Simulation summary

According to rev-vdW-DF2, Si2H6 on acac-precovered Ir(111) (1.9 acac/nm²) (1.61 nm² cell, acac: acetylacetonate) (remark: an adsorbed state may be short-lived; only a state on top of the layer, and a chemisorbed one may have been missed; it may split as it lands) has a net Bader charge on the adsorbate of 0.01 e, a work function change on adsorption of 0.09 eV and a highest harmonic wavenumber of the adsorbate of 2171 cm-1.

According to r2SCAN, the Frank partial bounding an extrinsic stacking fault in SiC [F-43m] (1/3⟨111⟩ partial dislocation, line along ⟨110⟩, fault in the (111) plane, core configuration of lowest energy found, periodic dipoles with 15 Å between cores) (remark: not checked against measurements; the cell has little or no gap, so it may not be converged) has a smallest bond angle (at the C core) of 87 degrees and a largest bond angle (at the C core) of 143 degrees.

According to r2SCAN-D4//PBE0-D3(BJ), the gas-phase reaction OsCp2 + NH3 → OsCp(NH2) + CpH (remark: not checked against measurements) has a reaction enthalpy at 298 K of 279.0 kJ/mol.

At the r2SCAN+rVV10 level, SiH3 adsorbate on a substrate-free MoS2 monolayer (molecularly adsorbed at 0.72 per nm²) (remark: the gap nearly closes, so it's sensitive to the cell and method) shows a shortest bond from adsorbate Si to surface S of 2.19 Å and a largest change in Si-H bond length on adsorption of -0.006 Å.

According to LAK on r2SCAN geometries, a Zn atom (bonded to 4 O at 1.93 to 2.11 Å) in a-InGaZnO (In:Ga:Zn = 4:1:1) (quenched, defect-free, sample ID 4) (remark: such values missed their lab check; a learned potential made the glass) has a quadrupole coupling C_Q of ⁶⁷Zn of -20.6 MHz.

At the r2SCAN level, a N_i center in zinc-blende GaAs (charge -1, atom: Ga with 1 N at 1.91 Å and 4 As at 2.42 to 2.69 Å, 1.9 Å from the defect) shows a Bader charge of Ga (ground state) of 0.94 e and a change in the Bader charge of Ga (from the perfect crystal) of 0.27 e.

At the PBEsol (partly with r2SCAN force constants) + T-matrix and Boltzmann transport level, a Mo_Ga center in wurtzite GaN (+3 charge state, 1 × 10²⁰ defects per cm³, excluding scattering by free carriers, isotropic average) (remark: the same calculation in r2SCAN missed its lab check on dopants that give free carriers; the defect's scattering is probably a little low; from a small supercell, whose images affect the defect strongly) shows a reduction of the lattice thermal conductivity at 300 K of 48 % and an added thermal resistivity at 300 K of 4.1 m K/kW.

According to r2SCAN+rVV10, a 5-layer stack of H-MoTe2 in AbA CaC AbA CaC AbA stacking (sites lettered from the bottom, anions in capitals) (remark: not checked against measurements) has a conduction band minimum relative to the vacuum above (at 0.60 of the way from Γ to K) of -4.011 eV, a share of the conduction band minimum on layer 1 from the bottom of 8 %, a share of the conduction band minimum on layer 2 from the bottom of 28 %, a share of the conduction band minimum on layer 3 from the bottom of 28 %, a share of the conduction band minimum on layer 4 from the bottom of 28 % and a share of the conduction band minimum on layer 5 from the bottom of 8 %.

According to r2SCAN, an O atom (neighbours Zn at 1.96 Å (which has 2 O), Zn at 1.97 Å (4 O), In at 2.16 Å (6 O), In at 2.23 Å (5 O); 3.18 Å from the defect) at interstitial H (charge -1; as H on metal; nearest metals Zn at 1.6 Å, Ga at 2.4 Å, Ga at 2.6 Å, Zn at 3.3 Å and Zn at 3.4 Å) in a-InGaZnO4 cooled at a rate of 270 × 10¹² K/s (remark: such values missed their lab check; a learned potential made the glass; usually not the lowest form at this charge; includes a lasting rearrangement of the glass) has a quadrupole coupling C_Q of ¹⁷O of 1.74 MHz and a field-gradient asymmetry η of 0.46.

At the r2SCAN+rVV10 level, H2O on hydroxylated β-Ga2O3(010) (5.8 terminal and 5.8 bridging OH per nm²) (molecularly adsorbed at 0.73 per nm²) (remark: not checked against measurements) shows an adsorption energy (negative if bound) of -0.98 eV.

According to RPBE, clean NiSi(010) with adsorbed B2H6, face indexed in Pnma with b the shortest axis (coverage 0.89 per nm², reacted: split into B2H5 (on Ni and Si) and H (on Si), 1 B-H bond opened) (remark: not checked against measurements; the thin slab distorts; the surface is metastable, as it has a lower form; other products may be lower) has a reactive adsorption energy from the gas (negative if exothermic) of -0.55 eV.

According to ωB97M-V//ωB97X-D3(BJ), the gas-phase dissociation GaMe2(PH3)⁻ → GaMe(PH3) + CH3⁻ (remark: not checked against measurements) has a dissociation energy at 0 K of 2.29 eV.

At the RPBE on rescaled r2SCAN geometries level, a single O atom inserted into amorphous W2N (single structural model, most stable position, neighboring tungsten atoms at 2.00, 2.06, 2.10 and 2.11 Å, no zero-point correction) (remark: not checked against measurements; a cell of the glass isn't fully settled; a learned potential made the glass) shows a solution energy at the most stable site (per atom, from triplet O2 gas) of -2.33 eV.

At the ωB97M(2)//PBE0-D3(BJ) level, the gas-phase reaction Si3H8 + HF → SiH2(SiH3)F + SiH4 (remark: not checked against measurements; the barrier from the reactants' complex may be much higher) shows an activation enthalpy at 298 K (one step, from separated reactants) of 151.7 kJ/mol.

At the ωB97M-V//ωB97X-D3(BJ) level, the gas-phase dissociation Zn(CH2Ph)Cl⁺ → Zn(CH2Ph)⁺ + Cl (remark: not checked against measurements) shows a dissociation energy at 0 K of 3.22 eV.

According to transition-state theory on rev-vdW-DF2//r2SCAN+rVV10, the reaction NH2* + Si(nBu)(OH)3 → C4H11O3Si* + NH3 (Si(nBu)(OH)3 = butyltrihydroxysilane) on a-Si3N4 with 4.3 NH2/nm² and 4.3 NH/nm² (1.16 nm² slab cell, gas phase at 10 Pa) (remark: this method missed its lab check on sticking probabilities; its edge-sharing tetrahedra may be unusually reactive; one patch of a glass that a learned potential made; the slab has a lower form; with estimated vibrations) has a log10 of the net rate per site in s⁻¹, ignoring competing reactions (150 °C) of -1.3, a log10 of the net rate per site in s⁻¹, ignoring competing reactions (250 °C) of -1.8, a log10 of the net rate per site in s⁻¹, ignoring competing reactions (350 °C) of -2.1 and a log10 of the net rate per site in s⁻¹, ignoring competing reactions (450 °C) of -2.3.

At the transition-state theory on HSE06-D3(BJ)//r2SCAN+rVV10 level, the reaction SiHCl3(g) → SiHCl2* + Cl* (dissociative adsorption; the two halves go to the two atoms of one dimer) at whichever two nearby dimer atoms give the lowest path (bare Si and bare Si) on clean Si(001)-2×1 (2.36 nm² cell) (remark: r2SCAN+rVV10 missed its lab check on barriers; a barrierless path may exist) shows a log10 of the rate constant of crossing the barrier in s⁻¹ (from the adsorbed state, 800 °C) of 11.3 and a log10 of the rate constant of crossing the barrier in s⁻¹ (from the adsorbed state, 1000 °C) of 11.4.

At the HSE06//r2SCAN+rVV10 level, an isolated Ti atom adsorbed on the basal plane of single-layer 1T-HfS2 (remark: the same calculation in r2SCAN+rVV10 missed its lab check on barriers; the program warned about an electronic state; may depend on the cell and k-mesh) shows a hopping diffusion barrier in the easiest direction of 0.918 eV.

According to r2SCAN, an In atom (bonded to 6 O; to 5 O without the defect; 3.03 Å from the defect) at interstitial H (charge -1; as a hydroxyl; nearest metals In at 2.4 Å, In at 2.6 Å, In at 2.6 Å, Ga at 2.7 Å and In at 3.0 Å) in amorphous In-Ga-Zn oxide (In:Ga:Zn = 5:1:3) (remark: not checked against measurements; a learned potential made the glass; the structure isn't a minimum in HSE06; it may ionize in a larger cell; metals trap two of the electrons, and in HSE06 such forms are almost never as stable as charge +1; without the cell's charged background, about 0.2 eV higher per unit of positive charge; with the core hole its sign may differ) has an initial-state In 1s binding-energy shift (relative to its element's mean in the defect-free film) of 0.08 eV and an initial-state In 1s binding-energy shift (relative to the same atom without the defect) of -0.07 eV.

At the PBE0-D3(BJ) level, the gas-phase reaction Ti(NEtMe)4 → TiH(NEtMe)3 + MeN=CHMe (remark: not checked against measurements) shows an activation enthalpy at 298 K (one step) of 187.4 kJ/mol and an activation entropy at 298 K and 1 bar (one step) of -32 J/(mol K).

According to r2SCAN+rVV10//rev-vdW-DF2, decomposition of surface-bound SiCl2I2 to SiCl2I* and I* on Ru/Si-terminated CsCl-type RuSi (110) (remark: not checked against measurements) has a reaction energy (each species adsorbed separately) of -1.87 eV.

According to r2SCAN on r2SCAN+rVV10 geometries, the reaction Al-O + H2S → Al-SH + H-O of one molecule with one Al-O bond in amorphous Al2O3 (mean over 2 typical bonds) (remark: barely checked against measurements; a learned potential made the glass; probably about 0.2 eV too low, to judge by coupled cluster on molecules; the search is unsure in glasses with a metal; many such bonds gave no path; the molecule may have easier ways to react; at some sites the attacked bond doesn't fully break; at some sites it includes a lasting rearrangement of the glass) has a transition-state energy (relative to the free gas and the empty glass) of 4.74 eV.

At the r2SCAN+rVV10 level, Al0.67Sc0.33N:Ga (8.33 cat%), layered hexagonal structure with the layers fixed flat (wz (0001) in-plane lattice, ε_∥ = -3%, 1 SQS, Al28Sc16Ga4N48) (remark: not checked against measurements) shows an energy relative to the wurtzite film of 479.4 meV per formula unit.

According to detailed balance with unit sticking on rev-vdW-DF2, MoI4* on Si-terminated Mo3Si(110) (remark: this method missed its lab check on binding energies) has a log10 of the desorption rate constant in s⁻¹ (200 °C) of -23.5, a log10 of the desorption rate constant in s⁻¹ (300 °C) of -16.2 and a log10 of the desorption rate constant in s⁻¹ (400 °C) of -11.1.

According to ωB97M-V//PBE0-D3(BJ), the gas-phase reaction WOCl4(thf) → WOCl4 + THF (thf: tetrahydrofuran) (remark: this method missed its lab check) has a bond dissociation enthalpy at 298 K of 85.2 kJ/mol, a Gibbs energy of reaction at 298 K and 1 bar of 33 kJ/mol, a Gibbs energy of reaction at 500 K and 1 bar of -2 kJ/mol and a Gibbs energy of reaction at 700 K and 1 bar of -37 kJ/mol.

At the r2SCAN level, the Σ77 (8-23)[11-2] symmetric tilt grain boundary in fcc Rh (remark: not checked against measurements; a lower structure may exist; may depend on the cell's size) shows a work of separation of 4.06 J/m².

At the ωB97M-V/SMD//B3LYP-D4 level, the aqueous cleavage of the Si-Si bond of SiH(OH)-SiH2 in the ring SiH(OH)(SiH2)3 (a cluster model of amorphous silicon) by HF2⁻ (extra explicit waters: 3, etchant: 1 M, mechanism: associative) (remark: this method missed its lab check; the change with temperature is unreliable) shows a Gibbs energy barrier at 80 °C (largest rise from the reactants or any minimum reached first) of 54.3 kJ/mol and a log10 of the Eyring rate per bond in s⁻¹ (80 °C, 1 mol/L of etchant) of 4.8.

According to r2SCAN + a Boltzmann size-effect model, alpha-MoSi2 (single-crystalline, (100) top surface, in-plane current with I ⟂ [010], specularity parameter p = 0 at all surfaces) (remark: not checked against measurements; its bulk resistivity comes from a calculation that missed its lab check) has a thin-film resistivity at 295 K (5 nm thick) of 21.1 μΩ cm, a thin-film resistivity at 295 K (10 nm thick) of 18.0 μΩ cm and a thin-film resistivity at 295 K (20 nm thick) of 15.7 μΩ cm.

According to HSE06 ΔSCF, an O atom (bonded to 3 Al at 1.80 to 1.98 Å; 4.7 Å from the defect's centre; 1.2 Å into the amorphous Al2O3 from the interface) at an O vacancy (charge +2; 2.0 Å into the amorphous Al2O3 from the interface) in a stack of amorphous Al2O3 on amorphous InGaZnO4 (remark: atoms' shifts narrowly missed their lab check; one small model of the interface; includes a wider rearrangement of the stack; the band offset between the layers probably has the wrong sign; not converged with the cell's size) has a core-level O 1s binding-energy shift (relative to the mean line inside the amorphous InGaZnO4 without the defect) of 1.24 eV.

According to DD-r2SCAN, the F_O-H_i complex in quartz-type GeO2 (energetically preferred configuration in each charge state) (remark: not checked against measurements) has a relaxation volume (charge 0) of 13.4 Å³, a slope of the formation energy with tensile biaxial strain in the (001) plane (charge 0) of -29 meV/%, a slope of the formation energy with tensile strain under uniaxial stress along [100] (charge 0, minimum over orientations) of -19 meV/% and a slope of the formation energy with tensile strain under uniaxial stress along [100] (charge 0, maximum over orientations) of -1 meV/%.

At the r2SCAN+rVV10 level, polar orthorhombic Pca2₁ HfO2 with an O vacancy at the 180° domain wall on (100) (no sign change of the tetragonal X_2⁻ mode, polar layers in register, net charge +2, defect at fractional position (0.25, 0.25, 0.25) of the nonpolar parent, O site with CN = 4, wall area 51 Å² per defect) (remark: not checked against measurements; uncorrected for its images' field, which can attract the wall) shows a size of its energy difference between the two domains of 0.017 eV.

According to ωB97M-V//ωB97X-D3(BJ), the gas-phase dissociation PH2(OiPr)⁺ → PH(OiPr) + H⁺ (remark: not checked against measurements) has a dissociation energy at 0 K of 8.13 eV.